Calculated properties

[r2SCAN meta-GGA] AgCuPtO4 in C2/m, at 600 K: phononic part of the thermal conductivity = 2.9 W/m-K, isotopically pure lattice thermal conductivity = 3.0 W/m-K, κ_ph with boundary scattering for 100 nm grains = 2.5 W/m-K, phononic thermal diffusivity = 0.92 mm²/s, constant-volume volumetric heat capacity ρc_v = 3.22 MJ/(m³ K), heat-capacity-weighted mean anharmonic linewidth relative to frequency (%) = 3.8
[r2SCAN meta-GGA] As4 Be1 Si2 Zn1 in I-4, No. 82, temperature: 600 K: lattice thermal conductivity κ_L in the a direction = 18 W/m-K, b-axis lattice thermal conductivity = 18 W/m-K, κ_L along c = 16 W/m-K
[r2SCAN meta-GGA] A-type samarium oxide, temperature: 600 K: lattice thermal conductivity κ_L in the a direction = 2.9 W/m-K, b-axis lattice thermal conductivity = 2.9 W/m-K, κ_L along c = 2.7 W/m-K
[r2SCAN meta-GGA] Nd1 O6 Sb1 Sr2 in P21/c, No. 14, temperature: 600 K: lattice thermal conductivity κ_L in the a direction = 1.6 W/m-K, b-axis lattice thermal conductivity = 1.6 W/m-K, κ_L along c = 1.5 W/m-K
[r2SCAN meta-GGA] Ca1 O6 Ru1 Zr1 in P-31c, No. 163, temperature: 300 K: phononic part of the thermal conductivity = 2.8 W/m-K, isotopically pure lattice thermal conductivity = 2.8 W/m-K, κ_ph with boundary scattering for 100 nm grains = 2.0 W/m-K, phononic thermal diffusivity = 1.1 mm²/s, constant-volume volumetric heat capacity ρc_v = 2.45 MJ/(m³ K), heat-capacity-weighted mean anharmonic linewidth relative to frequency (%) = 4.3
[r2SCAN+rVV10] Sc1 Si1 Te3 in P-31m, No. 162, temperature: 600 K: lattice thermal conductivity κ_L in the a direction = 3.2 W/m-K, b-axis lattice thermal conductivity = 3.2 W/m-K, κ_L along c = 0.66 W/m-K
[r2SCAN+U] CoIn2SnO6 in R3, at 300 K: phononic part of the thermal conductivity = 9.7 W/m-K, isotopically pure lattice thermal conductivity = 9.8 W/m-K, κ_ph with boundary scattering for 100 nm grains = 5.3 W/m-K, phononic thermal diffusivity = 3.6 mm²/s, constant-volume volumetric heat capacity ρc_v = 2.71 MJ/(m³ K), heat-capacity-weighted mean anharmonic linewidth relative to frequency (%) = 1.8
[r2SCAN meta-GGA] GaSnO(BO3) in Pnma, at 300 K: lattice thermal conductivity κ_L in the a direction = 4.3 W/m-K, b-axis lattice thermal conductivity = 7.8 W/m-K, κ_L along c = 4.2 W/m-K